Calculated properties

Task: estimate the PBE+D3(BJ) result for the (11-20) surface of SnSi4C3Ge2 in P3m1 (6.9 Å film) (remark: doubtful: it includes the strain energy of another functional's geometry).
Answer: surface energy σ 0.89 J/m²

Q: What does PBEsol give for the Vac(Ge) (q = 0) defect in GeSi₂ in C2/m (36-atom supercell under -3% (001) biaxial strain ({311} of the parent cubic lattice))?
A: The average nearest-neighbor outward relaxation at the defect site is -0.392 Å and the largest displacement magnitude among host-lattice atoms is 0.544 Å.